Calculated properties

BaZnCl4 in Pbcn, neutral Cl interstitial, 24-atom cell by SOGGA → total spin moment m_s of the cell 1 μ_B, largest on-site spin moment 0.438 μ_B
Sc₄FeGa, (010) film, slab thickness of about 12 Å, surface indexed in the ordered cell by HSE06 → computed VBM–CBM gap 0.00 eV
Hf₃Zr₃In in #176, neutral interstitial B, pure-element reservoirs, 28-atom supercell by r2SCAN+SOC (remark: doubtful: it includes the strain energy of another functional's geometry) → E_form -1.01 eV
MoP₂ in #36, substitutional Cd impurity at the Mo site, substitution level 1/12 by PET-OMat-S (machine-learned potential) → substitutional energy 3.77 eV
Li₄TeSeO₈ in #17 by PBEsol → G_Hill 43.26 GPa, polycrystalline Young's modulus (Hill) 109.2 GPa, ω_max(Γ) of the simulation cell 778.6 cm^-1, E_mix (ref. Li₂TeO₄ and Li₂SeO₄, both P4122) 6.835 meV/atom, ν_VRH 0.262, v_L (polycrystal) 5.679 km/s
Hf₂Ti₄In₂C in #139 by PBEsol → minimum optical phonon frequency ω_min at the Γ point (imaginary modes negative) -78.85 cm^-1
PtNi₆Sn in #187, neutral vacant Ni site (site 1 of 2), pure-element reservoirs, 24-atom supercell by PBEsol → E_form 1.14 eV
MgHfO₃ in #148 by HSE06 (remark: doubtful: two programs disagree under PBEsol) → CBM effective mass 1.82 m₀
Zr2MnPt9 in P4/mmm by r2SCAN+rVV10 → density of states N(E) averaged over approximately E_F ± 0.4 eV 0.506 states/eV per atom, spin polarization around the Fermi energy 11.39 %, largest on-site spin moment 4.295 μ_B
Nb₂CN in #187, neutral vacant Nb site (next to 6 N), pure-element reservoirs, 32-atom supercell by PBEsol → E_form 3.43 eV
Ta11Nb in Cmmm, (010) surface, 20.9 Å film by HSE06 → density of states N(E) averaged over approximately E_F ± 0.2 eV 1.006 states/eV per atom
Al₄As₃Sb in #156, neutral native Al interstitial, pure-element reservoirs, 64-atom supercell by AM05 (remark: doubtful: it includes the strain energy of another functional's geometry) → E_form 2.32 eV
Hf₄TiW in #38 by r2SCAN-L → cell volume per atom 20.4 Å³ per atom
AlGeO₃ in #162 by vdW-DF (remark: doubtful: it includes the strain energy of another functional's geometry) → enthalpy of formation -2.23 eV/atom
Mg₆YAg₄ in #187 by HSEsol → density of states N(E) averaged over approximately E_F ± 0.4 eV 0.364 states/eV per atom
CsPbSe3 in P-1 by r2SCAN → crystal density 4.952 g cm⁻³, average nearest-neighbor distance 2.775 angstrom, a-axis lattice constant 7.327 angstrom, b 7.745 angstrom, unit cell dimension c 8.329 angstrom, mean interatomic distance between lead and its 5 nearest neighbouring atoms 3.041 angstrom
Sr₂AuZn₅ in #11 by BEEF-vdW → density of states N(E) averaged over approximately E_F ± 0.4 eV 0.518 states/eV per atom
GdLuO₃ in #62, (001) facet, thickness t = 11.2 Å by HISS → IP 6.40 eV
chalcopyrite CuInTe₂, substitutional Hg impurity at the Cu site, substitution level 1/10 by r2SCAN (remark: doubtful) → substitutional energy 0.76 eV
InGaAl₈As₈Sb₂ in #6 by MACE-MPA-0+D3(BJ) (machine-learned potential) → cell volume per atom 24.3 Å³ per atom
VSe₂, neutral vanadium-on-Se antisite in a sheet, 36 atoms/cell by r2SCAN (remark: doubtful) → E_vac − E_F 5.35 eV
K₂MnCl₄Br₂ in #139, (101) facet, thickness t = 11.3 Å by r2SCAN → electron affinity (EA) 5.71 eV
Ti₆Sn₂O in #225, (111) facet, thickness t = 14.3 Å by PBEsol → density of states N(E) averaged over approximately E_F ± 0.2 eV 1.262 states/eV per atom
SrPdNiSb2 in P4/nmm, (100) surface, 6.8 Å film by LDA → computed VBM–CBM gap 0.00 eV